{"formula": "H-adsorbed Pd(111) (θ = 3.8 H/nm², initially adsorbate-free surface)", "case": "reaction 1/2 H2(g) → H(surface), surface area of 0.79 nm² per cell", "xc": "rev-vdW-DF2//r2SCAN+rVV10", "remark": "r2SCAN+rVV10 missed its lab check; its electronic state is in doubt; r2SCAN+rVV10's magnetism here may be an artefact", "mean reaction energy (from zero up to this coverage) [eV]": -0.54, "mean reaction energy (from 1.3 per nm² up to this coverage) [eV]": -0.54}
{"formula": "O-adsorbed Cu(100) (θ = 23.7 O/nm², initially adsorbate-free surface)", "case": "reaction O(g) → O(surface), surface area of 1.01 nm² per cell", "xc": "r2SCAN+rVV10", "remark": "this method missed its lab check; a rebuilt layer, which a real surface needn't reach; its electronic state is in doubt; r2SCAN+rVV10's magnetism here may be an artefact", "mean reaction energy (from zero up to this coverage) [eV]": -4.35}
{"formula": "4H-SiC(0001), with one H on each top Si atom, after adsorbing 12.2 O per nm²", "case": "reaction H2O(g) → O(surface) + H2(g), surface area of 0.98 nm² per cell", "xc": "RPBE//r2SCAN+rVV10", "remark": "r2SCAN+rVV10 missed its lab check on metals; a rebuilt layer, which a real surface needn't reach; on the hexagonally stacked one of this polytype's two terraces", "mean reaction energy (from zero up to this coverage) [eV]": -1.44}
{"formula": "Mo(110) with 21.5 F atoms per nm² coadsorbed with a pre-existing (2×1) half monolayer of O in three-fold hollow sites", "case": "reaction 1/2 F2(g) → F(surface), surface area of 1.12 nm² per cell", "xc": "rev-vdW-DF2//r2SCAN+rVV10", "remark": "r2SCAN+rVV10 missed its lab check; a rebuilt layer, which a real surface needn't reach", "mean reaction energy (from zero up to this coverage) [eV]": -3.33, "mean reaction energy (from 14.3 per nm² up to this coverage) [eV]": -3.32}